Computed values

Within r2SCAN, a Ga atom (bonded to 4 O at 1.80 to 1.88 Å) in amorphous GaZnO_x (Ga/Zn = 2/1) (quenched, defect-free, sample ID 8) (remark: such values missed their lab check; a learned potential made the glass) is found to have a quadrupole interaction constant C_Q of the ⁷¹Ga nucleus of -18.3 MHz and an asymmetry parameter η of the electric field gradient tensor of 0.24. A Ga atom (bonded to 4 O; 3.84 Å from the defect) at interstitial H (charge +1; as a hydroxyl; nearest metals Ga at 2.4 Å, In at 2.6 Å, Ga at 2.7 Å, Ga at 2.9 Å and Ga at 3.0 Å) in amorphous InGaO_x (In/Ga = 1/5) was studied in LAK on r²SCAN geometries (remark: such values missed their lab check; a learned potential made the glass), where its quadrupole interaction constant C_Q of the ⁷¹Ga nucleus equals 11.5 MHz. A Ga atom (bonded to 4 O; 2.81 Å from the defect) at an O vacancy (charge +2; the missing O was bonded to 2 In and 1 Ga; nearest metals In at 2.2 Å, In at 2.3 Å, Ga at 2.8 Å, Ga at 3.3 Å and Ga at 3.5 Å) in amorphous InGaO_x (In/Ga = 1/2) was studied in HSE06 on r²SCAN geometries (remark: such values missed their lab check; a learned potential made the glass; includes a lasting rearrangement of the glass), where its quadrupole interaction constant C_Q of the ⁷¹Ga nucleus equals 30.8 MHz. A Ga atom (bonded to 5 O; 3.62 Å from the defect) at interstitial H (charge -1; as H on metal; nearest metals Ga at 1.7 Å, Ga at 1.8 Å, Ga at 2.6 Å, Ga at 2.9 Å and Ga at 3.2 Å) in amorphous Ga2O3 was studied in r2SCAN (remark: such values missed their lab check; a learned potential made the glass; usually not the lowest form at this charge), where its quadrupole interaction constant C_Q of the ⁷¹Ga nucleus equals 19.8 MHz and its asymmetry parameter η of the electric field gradient tensor equals 0.63. A Ga atom (bonded to 4 O; 3.50 Å from the defect) at an O vacancy holding one H (charge +1; as H on metal; the missing O was bonded to 2 Ga and 1 Zn; nearest metals Ga at 1.5 Å, Ga at 2.1 Å, Zn at 2.3 Å, Ga at 3.3 Å and Ga at 3.4 Å) in amorphous Ga-Zn oxide (Ga:Zn = 1:1) was studied in HSE06 on r²SCAN geometries (remark: such values missed their lab check; a learned potential made the glass; the sign means little, as η is near 1), where its quadrupole interaction constant C_Q of the ⁷¹Ga nucleus equals 10.2 MHz. Within HSE06 on r²SCAN geometries, a Ga atom (bonded to 4 O; 3.29 Å from the defect) at interstitial H (charge -1; as H on metal; nearest metals Ga at 1.6 Å, Zn at 1.8 Å, Ga at 3.1 Å, In at 3.2 Å and Ga at 3.3 Å) in amorphous In-Ga-Zn oxide (In:Ga:Zn = 1:3:2) (remark: such values missed their lab check; a learned potential made the glass; usually not the lowest form at this charge) is found to have a quadrupole interaction constant C_Q of the ⁷¹Ga nucleus of 13.0 MHz. A Ga atom (bonded to 5 O; 3.65 Å from the defect) at interstitial H (charge +1; as a hydroxyl; nearest metals Ga at 2.5 Å, Zn at 2.6 Å, Zn at 2.8 Å, In at 2.9 Å and In at 2.9 Å) in a-InGaZnO (In:Ga:Zn = 2:3:1) was studied in LAK on r²SCAN geometries (remark: such values missed their lab check; a learned potential made the glass), where its quadrupole interaction constant C_Q of the ⁷¹Ga nucleus equals -10.9 MHz. A Ga atom (bonded to 4 O; 2.54 Å from the defect) at interstitial H (charge -1; as a hydroxyl; nearest metals Ga at 2.5 Å, Ga at 2.6 Å, In at 2.8 Å, Ga at 2.8 Å and Ga at 3.6 Å) in a-InGaZnO (In:Ga:Zn = 1:4:1) was studied in LAK on r²SCAN geometries (remark: such values missed their lab check; a learned potential made the glass; metals trap two of the electrons, and in HSE06 such forms are almost never as stable as charge +1), where its quadrupole interaction constant C_Q of the ⁷¹Ga nucleus equals -20.2 MHz. A Ga atom (bonded to 4 O; to 5 O without the defect; 3.67 Å from the defect) at an O vacancy (charge +2; the missing O was bonded to 3 Ga and 1 Zn; nearest metals Zn at 2.3 Å, Ga at 2.4 Å, Ga at 2.5 Å, Ga at 2.6 Å and Ga at 3.2 Å) in amorphous GaZnO_x (Ga/Zn = 5/1) was studied in r2SCAN (remark: such values missed their lab check; a learned potential made the glass; includes a lasting rearrangement of the glass), where its quadrupole interaction constant C_Q of the ⁷¹Ga nucleus equals -16.1 MHz and its asymmetry parameter η of the electric field gradient tensor equals 0.66. Within LAK on r²SCAN geometries, a Ga atom (bonded to 5 O; 3.96 Å from the defect) at an O vacancy holding two H (charge 0; as two H on metals; the missing O was bonded to 2 In and 2 Ga; nearest metals In at 1.9 Å, Ga at 2.1 Å, In at 2.1 Å, Ga at 2.9 Å and Ga at 3.4 Å) in amorphous In-Ga oxide (In:Ga = 2:1) (remark: such values missed their lab check; a learned potential made the glass; includes a lasting rearrangement of the glass) is found to have a quadrupole interaction constant C_Q of the ⁷¹Ga nucleus of -12.5 MHz. Within r2SCAN, a Ga atom (bonded to 4 O; 3.56 Å from the defect) at an O vacancy holding one H (charge +1; as H on metal; the missing O was bonded to 1 In, 1 Ga and 1 Zn; nearest metals Ga at 1.9 Å, Zn at 2.2 Å, Zn at 2.7 Å, In at 3.0 Å and Ga at 3.7 Å) in a-InGaZnO (In:Ga:Zn = 2:1:2) (remark: such values missed their lab check; a learned potential made the glass) is found to have a quadrupole interaction constant C_Q of the ⁷¹Ga nucleus of 16.0 MHz and an asymmetry parameter η of the electric field gradient tensor of 0.26. A Ga atom (bonded to 4 O; 3.59 Å from the defect) at an O vacancy (charge +2; the missing O was bonded to 2 In, 1 Ga and 1 Zn; nearest metals In at 2.3 Å, In at 2.3 Å, Ga at 2.3 Å, Zn at 2.4 Å and Ga at 3.6 Å) in amorphous In-Ga-Zn oxide (In:Ga:Zn = 3:2:1) was studied in LAK on r²SCAN geometries (remark: such values missed their lab check; a learned potential made the glass; includes a lasting rearrangement of the glass; the sign means little, as η is near 1), where its quadrupole interaction constant C_Q of the ⁷¹Ga nucleus equals -16.4 MHz. A Ga atom (bonded to 4 O; 3.30 Å from the defect) at interstitial H (charge -1; as a hydroxyl; nearest metals Ga at 2.5 Å, Zn at 2.6 Å, Ga at 2.7 Å, Zn at 2.7 Å and Zn at 2.7 Å) in amorphous Ga-Zn oxide (Ga:Zn = 1:2) was studied in LAK on r²SCAN geometries (remark: such values missed their lab check; a learned potential made the glass; metals trap two of the electrons, and in HSE06 such forms are almost never as stable as charge +1), where its quadrupole interaction constant C_Q of the ⁷¹Ga nucleus equals 16.8 MHz.